{"compound": "alpha-Al2O3", "space_group": "R-3c", "system": "interstitial Au, net spin 0 μB at charge +3 and 1 μB at charge +2, in a metastable form at charge +2", "method": "HISS", "remark": "the same atoms are lower as another defect; one vibration describes it poorly; such values missed their lab check", "Huang Rhys factor (charge +3, from the geometry of charge +2)": 30, "effective phonon energy (charge +3, along the +3/+2 configuration coordinate) [meV]": 36, "Huang Rhys factor (charge +2, from the geometry of charge +3)": 65, "effective phonon energy (charge +2, along the +3/+2 configuration coordinate) [meV]": 39, "emission width at 0 K (electron capture at charge +3) [eV]": 0.78, "emission width at 0 K (hole capture at charge +2) [eV]": 0.54}
{"compound": "In(OH)2(H2O)–AsH2 + H2O (aqueous In–As cleavage assisted by NH3, InAs cluster model)", "system": "explicit solvation by 3 further H2O, 1 mol dm⁻³ etchant, mechanism in which the metal first coordinates the new ligand", "method": "LC-ωPBE-D3(BJ)/SMD//B3LYP-D4", "remark": "this method missed its lab check; the metal has fewer neighbors than in many solids, so may react far more easily than its film; the metal may hold too few waters; ωB97M-V's barriers on metals are below measured ones", "Gibbs energy barrier at 25 °C (largest rise from the reactants or any minimum reached first) [kJ/mol]": 94.0, "log10 of the Eyring rate per bond in s⁻¹ (25 °C, 1 mol/L of etchant)": -3.7}
{"compound": "gas-phase ion-pair formation e⁻ + RhCp(C2H4) → RhCp⁻ + C2H4⁺ + e⁻", "method": "r2SCAN-D4//ωB97X-D3(BJ)", "remark": "not checked against measurements", "thermochemical threshold energy at 0 K [eV]": 11.45}
{"compound": "a free-standing (0001) film of 3 cation layers cut from wurtzite (P63mc) AlN", "system": "2×2 cell, with 3 × (F⁻ added on the positive face and H⁺ added on the negative face) per 33 Å² cell", "method": "LDA on r2SCAN+rVV10 geometries", "remark": "not checked against measurements; sensitive to the arrangement of H", "vacuum level at the polarization's positive face minus that at its negative face [eV]": 4.63}
{"compound": "rutile TiO2 with 1 Ti replaced by Ca and 1 oxygen vacancy in a supercell of 8 formula units", "system": "most stable configuration found, cell and ions fully relaxed, Cm symmetry", "method": "PBEsol", "remark": "not checked against measurements", "lowest zone-center optical phonon (23-atom cell, no LO-TO splitting) [cm-1]": 78, "highest zone-center optical phonon (23-atom cell, no LO-TO splitting) [cm-1]": 855}
{"compound": "Mo3Al", "space_group": "Pm-3n", "system": "jump of one matrix aluminum atom into an adjacent vacant aluminum site, jump distance 4.28 Å, fractional displacement (0.5, 0.5, 0.5)", "method": "PBEsol + a wind-force scattering model", "remark": "the same calculation in r2SCAN missed its lab check; the scattering model may not suit this case; its sign is often wrong in transition metals", "electron-wind coefficient K, the wind's effective charge times the resistivity (negative if pushed along the electron flow) (current along the jump) [μΩ cm]": 129}
{"compound": "a-InGaZnO (In:Ga:Zn = 2:2:1)", "system": "O atom (bonded to 1 In and 2 Ga; 3.66 Å from the defect) at interstitial H (charge -1; as a hydroxyl; nearest metals Ga at 2.4 Å, Zn at 2.6 Å, Zn at 2.6 Å, In at 2.8 Å and Ga at 2.9 Å)", "method": "LAK on r2SCAN geometries", "remark": "such values missed their lab check; a learned potential made the glass; it may ionize in a larger cell; metals trap two of the electrons, and in HSE06 such forms are almost never as stable as charge +1", "quadrupole coupling C_Q of ¹⁷O [MHz]": 3.38}
{"compound": "splitting of W(CH3)Br* into co-products WBr* and CH3* on the (110) face of tungsten", "method": "r2SCAN+rVV10//rev-vdW-DF2", "remark": "the same calculation in rev-vdW-DF2 missed its lab check", "activation barrier from the adsorbed reactant [eV]": 0.98}
{"compound": "surface reaction H2(ad) → 2 H(ad) on Ru(0001) with coadsorbed CO (9.8 nm⁻²)", "system": "in-plane cell area 1.02 nm²", "method": "rev-vdW-DF2", "remark": "this method missed its lab check on clean surfaces' barriers", "activation barrier from the adsorbed reactant [eV]": 0.12, "reverse activation barrier from the separately adsorbed products [eV]": 0.73, "energy of the transition state relative to the gas-phase reactant [eV]": -0.28, "energy of the transition state less that on the clean surface, both relative to the gas [eV]": 0.21}
{"compound": "freestanding (110)-oriented tetragonal HfO2 (P42/nmc) thin film with a thickness of 6 cation layers", "system": "hkl for a 3.6 × 3.6 × 5.2 Å cell, ε_biax = -1.5%, bare", "method": "r2SCAN+rVV10", "remark": "this method missed its lab check; it may have no barrier to the lower form; only metastable", "change from the bulk in the spacing between cation layers 1 and 2 (counted from the surface, mean of both faces) [%]": 2.7, "change from the bulk in the spacing between cation layers 2 and 3 (counted from the surface, mean of both faces) [%]": 1.1, "change from the bulk in the spacing between cation layers 3 and 4 (counted from the surface, mean of both faces) [%]": 0.6}
{"compound": "Si-doped ZnO (P63mc, 6.25% of Zn sites substituted, 2.6×10²¹ cm⁻³)", "system": "neutral dopants in a periodic supercell, undoped r2SCAN lattice parameters, without SOC", "method": "r2SCAN", "remark": "the same calculation in HSE06 missed its lab check", "optical effective mass of the electrons [m_e]": 0.734, "unscreened plasma energy [eV]": 3.15}
{"compound": "amorphous InZnO_x (In/Zn = 1/3)", "system": "Zn atom (bonded to 4 O; 2.60 Å from the defect) at interstitial H (charge +1; as a hydroxyl; nearest metals Zn at 2.5 Å, In at 2.6 Å, Zn at 2.6 Å, Zn at 2.6 Å and Zn at 2.6 Å)", "method": "r2SCAN", "remark": "such values missed their lab check; a learned potential made the glass", "quadrupole coupling C_Q of ⁶⁷Zn [MHz]": 24.0, "field-gradient asymmetry η": 0.48}
{"compound": "addition reaction MoO2Br2 + SiH2Cl2 → MoO(SiH2ClO)Br2Cl in the gas phase", "method": "CCSD(T)//ωB97X-D3(BJ)", "remark": "not checked against measurements; its basis overbinds saddles with such heavy atoms, so the barrier is probably too low", "activation enthalpy at 298 K (from separated reactants, singlet path) [kJ/mol]": 81.6}
{"compound": "Ge-O bond breaking by HF(aq) in GeO2 modeled as a GeCl(OH)2-OGeH3 cluster", "system": "3 added explicit waters, c(etchant) = 1 mol/L, along the associative path", "method": "ωB97M-V/SMD//B3LYP-D4", "remark": "this method missed its lab check", "gas-phase electronic part of the Gibbs energy barrier at 25 °C [kJ/mol]": -33.1, "continuum solvation part of the Gibbs energy barrier at 25 °C [kJ/mol]": 7.3, "zero-point part of the Gibbs energy barrier at 25 °C [kJ/mol]": 4.3, "thermal enthalpy part of the Gibbs energy barrier at 25 °C [kJ/mol]": -1.9, "entropic (-TΔS) part of the Gibbs energy barrier at 25 °C [kJ/mol]": 55.9}
{"compound": "gaseous SnBrI3", "system": "name: bromotriiodotin", "method": "CCSD(T)//ωB97X-D3(BJ)", "remark": "not checked against measurements; probably a little low, as the bonds to iodine come out too short", "vertical electron affinity [eV]": 1.68, "anion vertical detachment energy [eV]": 3.02}
{"compound": "clean molybdenum (110) surface", "system": "reaction [C4H7O]* + Mo(PhEt)2 → [C4H7O]Mo(PhEt)* + PhEt (Mo(PhEt)2 = bis(ethylbenzene)molybdenum) at a full inhibitor layer of butanal (bound by butanal → C4H7O* + ½ H2; 5.9 per nm²), 1.54 nm² surface unit cell, gas-phase pressure of 10 Pa", "method": "transition-state theory on optB88-vdW//r2SCAN+rVV10", "remark": "not checked against measurements; a higher saddle may lie on the way; from a constrained structure, not a true saddle; the true top may be higher; with estimated vibrations", "log10 of the rate constant of the reaction from the adsorbed state in s⁻¹ (250 °C)": -15.5}
{"compound": "low quartz (silica)", "system": "Be dopant on a Si site (Be(Si))", "method": "r2SCAN", "distance from the Be atom to its nearest neighbour, O (charge -1) [Å]": 1.56, "displacement of the Be atom from the lattice site (charge -1) [Å]": 0.16, "distance from the Be atom to its nearest neighbour, O (charge -2) [Å]": 1.61, "displacement of the Be atom from the lattice site (charge -2) [Å]": 0.07}
{"compound": "AbA BaB AbA BaB AbA-stacked 5-layer WSe2", "system": "site letters run upward through the stack, cations lowercase and anions uppercase", "method": "LDA", "remark": "not checked against measurements; the LDA lacks long-range dispersion", "interlayer binding energy (per interface) [meV/Å²]": 13.42}
{"compound": "Si (silicon)", "space_group": "Fd-3m", "system": "compressed along the [100] axis, cell otherwise free to relax", "method": "PBEsol", "remark": "not checked against measurements", "ideal compressive strength (first peak of the true stress) [GPa]": 9.80, "engineering compressive strain at the peak stress [%]": 16}
{"compound": "gaseous cymene", "system": "cymene: p-cymene", "method": "PBE0-D3(BJ)", "dipole moment [D]": 0.03, "HOMO energy [eV]": -6.66, "calculated HOMO-LUMO gap [eV]": 6.50, "zero-point energy [kJ/mol]": 558.0, "standard entropy at 298 K [J/(mol K)]": 419}
{"compound": "gaseous Ge(dmamp)2", "system": "name: bis(1-dimethylamino-2-methyl-2-propoxo)germanium", "method": "ωB97M-V//ωB97X-D3(BJ)", "remark": "not checked against measurements; the ion is at best metastable", "adiabatic electron affinity (the anion is rearranged) [eV]": -0.60, "anion vertical detachment energy (the anion is rearranged) [eV]": 0.68}
{"compound": "β-Si3N4(0001) with 6.0 NH2 and 6.0 NH per nm²", "system": "reaction N-H* + Si2H6 → N-SiH3* + SiH4 (first ligand exchange), 1.50 nm² cell", "method": "transition-state theory on rev-vdW-DF2//r2SCAN+rVV10", "remark": "r2SCAN+rVV10 missed its lab check on barriers", "log10 of the rate constant of crossing the barrier in s⁻¹ (from the adsorbed state, 300 °C)": 2.0, "log10 of the rate constant of crossing the barrier in s⁻¹ (from the adsorbed state, 400 °C)": 3.6}
{"compound": "β-phase Ga2O3(-201) with an amorphous Al2O3 overlayer", "system": "Al atom (bonded to 6 O at 1.85 to 2.02 Å; at the interface) in a stack", "method": "PBEsol ΔSCF on HSE06 geometries", "remark": "atoms' shifts narrowly missed their lab check; one small model of the interface; the glass has partly ordered; the frozen core made Al's shifts 12% off in test molecules", "core-level Al 2p binding-energy shift (relative to the mean line inside the amorphous Al2O3) [eV]": 0.33, "initial-state part of the Al 2p shift (relative to the mean line inside the amorphous Al2O3) [eV]": 0.60, "final-state (screening) part of the Al 2p shift (relative to the mean line inside the amorphous Al2O3) [eV]": -0.27}
{"compound": "the aqueous reaction CH3C(O)OOH + GeF2(SiH3)2 → CH3COOH + GeF2(SiH3)(OSiH3)", "system": "undissociated molecules at 1 mol/L in pure water, no explicit solvent", "method": "DLPNO-CCSD(T)/CBS//B3LYP-D4 plus ωB97M-V/SMD solvation", "remark": "checked against only a few measurements", "Gibbs energy of reaction at 25 °C [kJ/mol]": -459.4}